Mo₄Al₁₇S₃₂ (R3m, #160) by DFT-r2SCAN (remark: the magnetic order is undecided) => largest atomic magnetic moment 0.26 μ_B, saturation magnetic polarisation Js 0.01 T
CuKF₄ (I4/mcm, #140) by DFT-r2SCAN => cell volume per atom 15.3 Å³ per atom
B2 lithium auride by DFT-r2SCAN => formation energy from the elements -0.53 eV atom⁻¹
CrCoF₆ (P1̄, #2) by r2SCAN+U => formation energy from the elements -2.59 eV atom⁻¹
Te₂S (C2, #5) by r2SCAN+rVV10 => formation energy from the elements 0.02 eV atom⁻¹
metaboric acid (Pmn2₁, #31) by DFT-HSE06 => net spin moment 0.00 μB/atom
Ra₂P₂PoS₅ (P1̄, #2) by r2SCAN+D4 => cell volume per atom 29.2 Å³ per atom
MgSnB₂O₆ (R3̄, #148) by PBE0 => calculated band gap 6.67 eV